Calculated properties

Calculations on the etch step (*Ge)GeI3 + H(g) → *Ge• + GeHI3(g) (H• breaking the last Ge-Ge back bond) on H-terminated Ge(111) (one H per surface Ge atom) (1.25 nm² cell) with HSE06-D3(BJ)//r2SCAN+rVV10 with a ωB97M-V cluster correction (remark: not checked against measurements; other bonds change too) yield an E(separated products) − E(separated reactants) of -0.37 eV, a relative energy of the adsorbed product state (separated reactants = 0) of -1.06 eV and a desorption energy of the gas-phase product of 0.69 eV.
Calculations on the etch step *Ta + *Br → TaBr(g) (the Ta is an adatom, and takes Br from the terrace) on Ta(110) with 0.8 Br/nm² on the terrace (1.23 nm² cell) with rev-vdW-DF2//r2SCAN+rVV10 (remark: not checked against measurements; its electronic state is in doubt; the open-shell product is less sure) yield a ΔE to the separated products of 7.21 eV.
With r2SCAN+rVV10//rev-vdW-DF2, we obtain for the reaction HI* → H* + I* on Ir(111) precovered with 1.9 (Cp) per nm² (1.61 nm² cell) (remark: not checked against measurements; the layer rearranges into a lower form than its reference; the layer has a lower arrangement that the search missed) a surface reaction energy ΔE, each adsorbate in its own cell of -2.17 eV.
With optB88-vdW//rev-vdW-DF2, we obtain for the reaction Co(tmeda)(CH3)Cl* → Co(tmeda)Cl* + CH3* on Co(0001) (tmeda: tetramethylethylenediamine) (remark: this method puts whole depositions too far uphill; a pose with a barely broken bond is lower) a surface reaction energy ΔE, each adsorbate in its own cell of -0.62 eV.
Calculations on the reaction H2O → OH* + H* (dissociative adsorption) on fully dehydroxylated α-quartz SiO2(0001) surface terminated by siloxane bridges (1.44 nm² cell) with RPBE//r2SCAN+rVV10 (remark: not checked against measurements) yield a reaction energy from infinitely separated reactants to the product, best site found of -0.44 eV.
With r2SCAN+rVV10//rev-vdW-DF2, we obtain for the reaction Rh(cyclo[CH2CH2CHCHCH2CHCHCH])(acac)* → Rh(acac)* + cyclo[CH2CH2CHCHCH2CHCHCH]* on Rh(100) (acac: acetylacetonate) (remark: this method puts whole depositions too far uphill) a surface reaction energy ΔE, each adsorbate in its own cell of -0.30 eV.
With ωB97M-V//r2SCAN+rVV10, we obtain for the etch step (*Br)(*SbH)GaBr2 → the surface without it + GaBr3(g) (GaBr3 leaving; once the site has reacted with 3 HBr) on bare GaSb(110) surface (1.58 nm² cell) (remark: not checked against measurements) a ΔE to the separated products of 1.50 eV.
With optB88-vdW//rev-vdW-DF2, we obtain for CCO* → C2* + O* on η2-CuAl(001) (Al/Cu-terminated, axis convention b < c < a) (remark: not checked against measurements) a surface reaction energy ΔE, each adsorbate in its own cell of -0.48 eV.
With RPBE//r2SCAN+rVV10, we obtain for the reaction SiH3* + H* → SiH4(g) (recombinative desorption) at two neighbouring top atoms (In-SiH3 and In-H) on InN(0001) with H background coverage around the reaction site (H on three top atoms in four, 1.30 nm² cell) (remark: not checked against measurements; its electronic state is in doubt) a reaction energy ΔE before by-product desorption, products adsorbed of 0.63 eV and a desorption energy of the gaseous product of -0.13 eV.
Calculations on CH3CH(CH2)NCCH3(ads) → CH3C(CH2)NCCH3(ads) + H(ads) on CoSi2(110) with mixed Co/Si termination with r2SCAN+rVV10//rev-vdW-DF2 (remark: not checked against measurements; the surface itself rearranges) yield a surface reaction energy ΔE, each adsorbate in its own cell of 0.30 eV.
Calculations on the surface reaction HfBr4* + SiCl3* → HfBr3* + SiBrCl3* on the Si-terminated HfSi(210) surface (axes b < c < a) with r2SCAN+rVV10//rev-vdW-DF2 (remark: this method puts whole depositions too far uphill) yield a surface reaction energy ΔE, each adsorbate in its own cell of 2.12 eV.
With HSE06-D3(BJ)//r2SCAN+rVV10, we obtain for the etch step (*N)SiF3 + H2S(g) → *NH + SiF3(SH)(g) (H2S breaking the last Si-N back bond; once the site has reacted with 2 HF; the site also has a dative bond) on β-Si3N4(0001) with a mixed termination of 6.0 NH2 nm⁻² and 6.0 NH nm⁻² (1.50 nm² cell) (remark: not checked against measurements; other bonds change too; the reference surface relaxed to a lower form) an E(separated products) − E(separated reactants) of 0.37 eV, a relative energy of the adsorbed product state (separated reactants = 0) of -0.51 eV and a desorption energy of the gas-phase product of 0.88 eV.
Calculations on the reaction Si2H6* → SiH3SiH2* + H* on Si-terminated NiSi2(111) precovered with 15.6 Ni per nm² (1.15 nm² cell) with r2SCAN+rVV10//rev-vdW-DF2 (remark: not checked against measurements; the surface itself rearranges; an adsorbate has partly split) yield a surface reaction energy ΔE, each adsorbate in its own cell of 0.31 eV.
With rev-vdW-DF2, we obtain for the reaction Si3H8* → SiH3SiH2SiH2* + H* on Si-terminated TaSi2(10-12) precovered with 3.9 N(CH3)2 per nm² (1.53 nm² cell) (remark: not checked against measurements; an adsorbed state may be short-lived; it may split as it lands; the surface itself rearranges; the layer rearranges into a higher form than its reference, and a lower one may exist) a surface reaction energy ΔE, each adsorbate in its own cell of -0.38 eV.
Calculations on the reaction O-H* + O-GaMe2* → (O)2GaMe* + CH4 (later ligand exchange; following O-H* + GaMe3 → O-GaMe2* + CH4; the grafted Ga is bonded to one O and one OH of the surface) on Si(100)-(2×1):OH,H (1 OH + 1 H per dimer, all OH on one side of the row) (1.18 nm² cell) with HSE06-D3(BJ)//r2SCAN+rVV10 with a ωB97M-V cluster correction (remark: not checked against measurements) yield an energy of the separated products relative to the initial state of -0.09 eV, a ΔE_r to the adsorbed state, before desorption of -0.28 eV and a desorption energy of the gas-phase product of 0.19 eV.
Calculations on the ligand transfer F* + Hacac → acac* + HF, which hands acac to a top Al atom (originally bonded to 5 F) on α-phase AlF3(11-20) (1.39 nm² cell) with rev-vdW-DF2//r2SCAN+rVV10 (remark: not checked against measurements; the product has a lower form) yield an E_rxn, isolated reactants to isolated products of -0.70 eV and a product desorption energy of 1.45 eV.
Calculations on the reaction SiCl2N(C(CH3)(NCH(CH3)2))(CH(CH3)2)* → iPr-amd* + SiCl2* on Ni/Si-terminated NiSi(010) (axes b < a < c) (iPr-amd: N,N'-diisopropylacetamidinate) with optB88-vdW//rev-vdW-DF2 (remark: not checked against measurements) yield a surface reaction energy ΔE, each adsorbate in its own cell of -0.75 eV.
Calculations on CH3CH2CH2* → CH3CH2CH* + H* on Si-terminated ZrSi2(021) (c < a < b) with optB88-vdW//rev-vdW-DF2 (remark: not checked against measurements) yield a surface reaction energy ΔE, each adsorbate in its own cell of 0.32 eV.
With RPBE//rev-vdW-DF2, we obtain for CFO(a) → CF(a) + O(a) on the Pt(111) facet (remark: not checked against measurements) a surface reaction energy ΔE, each adsorbate in its own cell of 0.84 eV.
With optB88-vdW//rev-vdW-DF2, we obtain for W(CO)4* → W(CO)3* + CO* on W(110) (remark: this method puts whole depositions too far uphill; a ligand is bound by another atom than usual) a surface reaction energy ΔE, each adsorbate in its own cell of -0.12 eV.
With rev-vdW-DF2, we obtain for the surface reaction CH2CHCCH_ads → CHCHCCH_ads + H_ads on tetragonal MoSi2(110) terminated by both Mo and Si atoms (remark: not checked against measurements) a surface reaction energy ΔE, each adsorbate in its own cell of 0.16 eV.
Calculations on SiH3Cl* dissociating into SiH2Cl* and H* on Ru/Si-terminated RuSi (CsCl type) (110) precovered with 3.1 PF3 per square nanometre (0.97 nm² cell) with rev-vdW-DF2 (remark: not checked against measurements; it may split as it lands) yield a surface reaction energy ΔE, each adsorbate in its own cell of -0.18 eV.
Calculations on the surface reaction N2O* → N2* + O* on the (0001) face of ruthenium at an initial methylcyclopentadienyl (MeCp) coverage of 1.9 nm⁻² (1.59 nm² cell) with r2SCAN+rVV10//rev-vdW-DF2 (remark: not checked against measurements) yield a surface reaction energy ΔE, each adsorbate in its own cell of -2.89 eV.
Calculations on the reaction O-H* + Zn(acac)2 → O-Zn(acac)* + Hacac (first ligand exchange) on hydroxylated wurtzite ZnO(0001) with 5.6 bridging OH/nm² (1.08 nm² cell) with ωB97M-V//r2SCAN+rVV10 (remark: not checked against measurements; the polar slab has an unscreened field) yield an energy of reaction between isolated reactants and isolated products of -0.10 eV, an energy change from separated reactants to products still adsorbed on the surface of -0.95 eV and a desorption energy of the gaseous product of 0.85 eV.